First-principles data

r2SCAN+rVV10 gives MoO2Cl2 adsorbed on a full inhibitor layer of octylphosphonic acid (bound by OctPO3H2 → PC8H18O3* + ½ H2; 5.0 per nm²) on pristine (100) surface of TiN (slab cell with a surface area of 1.78 nm²) (remark: not checked against measurements) an energy of molecular adsorption, with negative values meaning bound of -0.58 eV. rev-vdW-DF2//r2SCAN+rVV10 gives the reaction MoCp2H2 → MoH(C5H5)2* + H* (MoCp2H2 = bis(cyclopentadienyl)dihydridomolybdenum) at a full inhibitor layer of aniline (bound by aniline → C6H6N* + ½ H2; 2.7 per nm²) on W (110), bare (slab cell with a surface area of 1.48 nm²) (remark: not checked against measurements; a higher saddle may lie on the way; from a constrained structure, not a true saddle; other bonds change too; the inhibitors move aside, over an unknown barrier; the top may be a constrained point on the way into the layer) a saddle-point energy relative to the isolated reactants of 0.27 eV and an inhibitor-induced shift in transition-state energy (inhibited minus uninhibited surface, each at its best site) of 4.75 eV. rev-vdW-DF2//r2SCAN+rVV10 predicts that tricarbonyl(trimethylenemethane)ruthenium adsorbed on a full inhibitor layer of butyl(dimethylamino)dimethylsilane (bound by SiMe2(nBu)(NMe2) → SiC8H20N* + ½ H2; 1.3 per nm²) on Cu (111), bare (slab cell with a surface area of 1.48 nm²) (remark: not checked against measurements) has an energy of molecular adsorption, with negative values meaning bound of -0.57 eV. transition-state theory on rev-vdW-DF2//r2SCAN+rVV10 gives tetrakis(dimethylamido)hafnium adsorbed on a full inhibitor layer of pinacolborane (bound by HBpin + H* → BC6H12O2* + H2; 3.3 per nm²), less one molecule per cell, on amorphous HfO2 with 6.7 OH per nm² (1.19 nm² cell) (remark: not checked against measurements; one patch of a glass that a learned potential made; with estimated vibrations) a molecular desorption activation energy from the local Arrhenius slope at 250 °C of 0.71 eV, a log10 of the molecular desorption rate constant in s⁻¹ at 150 °C of 10.6 and a log10 of the molecular desorption rate constant in s⁻¹ at 250 °C of 12.2. transition-state theory on r2SCAN+rVV10 predicts that the reaction Ru(cymene)(chd·H)* + H2 → Ru(chd·H)(H2)* + cymene (with further changes of bonds) on non-crystalline SiO$_{2}$ (OH coverage 4.1 nm⁻²) carrying the adduct of O-H* + Ru(cymene)(chd) → O-Ru(cymene)(chd·H)* (1.45 nm² slab cell, gas phase at 10 Pa) (remark: not checked against measurements; one patch of a glass that a learned potential made; other bonds change too; the precursor's own reaction is doubtful; the slab has a lower form; with estimated vibrations) has an Arrhenius-form activation energy for release of the gaseous product from the surface at 250 °C of 0.79 eV, a lg(A/s⁻¹), desorption of the gaseous product, T = 250 °C of 17.6 and a log10 of the first-order rate constant for desorption of the gaseous product in s⁻¹ at 250 °C of 10.0. transition-state theory on rev-vdW-DF2//r2SCAN+rVV10 predicts that bis(acetylacetonato)dicarbonylruthenium adsorbed on a full inhibitor layer of butanethiol (bound by BuSH → C4H9S* + ½ H2; 5.7 per nm²) on Ru (0001), bare (1.57 nm² slab cell, gas phase at 10 Pa) (remark: not checked against measurements; with estimated vibrations) has a log10 of the equilibrium fractional coverage of the molecular (non-dissociated) precursor state at 250 °C, ignoring its reactions of -10.8. transition-state theory on rev-vdW-DF2//r2SCAN+rVV10 gives the reaction O-H* + MoCl5 → O-MoCl4* + HCl at a full inhibitor layer of FC6H4NH2 (bound by FC6H4NH2 + OH* → C6H5NF* + H2O; 3.6 per nm²), less one molecule per cell, on amorphous Al$_{2}$O$_{3}$ surface with an OH density of 7.2 nm⁻² (1.11 nm² slab cell, gas phase at 10 Pa) (remark: not checked against measurements; one patch of a glass that a learned potential made; other bonds change too; the slab has a lower form; with estimated vibrations) a lg(k$_{rev}$/s⁻¹), T = 400 °C of 11.8.